We ran r2SCAN+rVV10 on C₃H₁₀NI (P2₁/m) and found that its electron DOS mass mde is 1.8 m0, its conduction band effective density of states Nc at room temperature is 6.1e+19 cm⁻³, its gap to the next-higher conduction band is 0.25 eV, its effective hole mass is 6.1 m0, its density of states effective mass of holes is 9.0 m0 and its effective DOS Nv (T = 300 K) is 6.8e+20 cm⁻³.